First-principles data

crystal; space group; system; experimental value; theory; remark; formation energy [eV per atom]
W2O3IBr3; Cm; -; -; r²SCAN+rVV10; -; -1.5
Ga2AlZn3Ir6; Cmmm; -; -; PBEsol; -; -0.4
Fe2Cu3MnGe6; C2/m; -; -; r2SCAN; -; 0.1
NiPt2Ti3; P21/m; -; -; MACE-MPA-0 (machine-learned potential); -; -0.7
PtTi2Ge2; P4/mbm; -; -; PBEsol; -; -0.7
Al2Ni9Mo; P4/mmm; -; -; AM05; doubtful: it includes the strain energy of another functional's geometry; -0.4
Cd2SnGeP2As2; C2; -; -; MACE-MPA-0 (machine-learned potential); -; -0.1
Al3CuMg3Ge2; P-62m; -; -; HSE06; doubtful: it includes the strain energy of another functional's geometry; -0.2
Ni2Nb3; I4/mmm; -; -; r2SCAN; -; -0.1
Al2SiGeO6; P31m; -; -; SevenNet-l3i5 (machine-learned potential); -; -2.5
Ga3Al2Zn2Ba; Cm; -; -; r²SCAN+SOC; doubtful: it includes the strain energy of another functional's geometry; -0.2
Mo3VGe8; Immm; -; -; PET-OMAD-S (machine-learned potential); -; -0.2
TcUC2; Pnma; -; -; rVV10+SOC; doubtful: it includes the strain energy of another functional's geometry; -0.3
In2O3; C2/m; -; In2O3 (cubic, Ia-3): formation enthalpy = -925.79 kJ/mol, or -1.919 eV/atom (298.15 K); LDA; doubtful: it includes the strain energy of another functional's geometry; -1.9
AlAg6; C2/m; -; -; HSE06; doubtful: it includes the strain energy of another functional's geometry; 0.0
CoPtSe4; P2/m; sheet, 1 layer; -; LDA; -; -0.1
AgNO3; P21212; -; AgNO3 (Pbca): formation enthalpy = -124.4 kJ/mol, or -0.2579 eV/atom (298 K); MACE-MPA-0+D3(BJ) (machine-learned potential); doubtful: it relaxed to a cell whose proportions differ from the given one's by over 8%; -0.4
GaHg2LiTe4; I-42m; -; -; WC; doubtful: it includes the strain energy of another functional's geometry; -0.3
Sn2Ir2Ca; P4/nmm; -; -; r2SCAN; -; -0.5
In4AsSb3; I-42m; -; -; r2SCAN; -; -0.3
Ta2Ti2Mo5; Fmm2; -; -; PBEsol; -; -0.1
In3Hg2Li3Se6S2; P1; -; -; r2SCAN; -; -0.9
RhNaRb2Cl6; P-3m1; -; -; SG4; -; -1.4
SnMgSr; Pnma; -; -; PET-OMAD-S (machine-learned potential); -; -0.6
CdMg2Se3; Cc; -; -; PBEsol; -; -1.0
SnAu2Y2; P42/mnm; -; -; HSE06; doubtful: it includes the strain energy of another functional's geometry; -0.9
ZnPb2SnSe2S2; P21/m; -; -; AM05; doubtful: it includes the strain energy of another functional's geometry; -0.5
BiGaSnTe; R3m; -; -; LDA; doubtful: it includes the strain energy of another functional's geometry; -0.1
CuAuLa2; Pmn21; -; -; TM; doubtful: it includes the strain energy of another functional's geometry; -0.4
MnTi4Se8; F-43m; -; -; PET-OMat-S (machine-learned potential); -; -1.0
AlZr4; I4/m; -; -; r²SCAN+SOC; doubtful: it includes the strain energy of another functional's geometry; -0.2
Ti3Zr3N; P1; -; -; r2SCAN; -; -0.6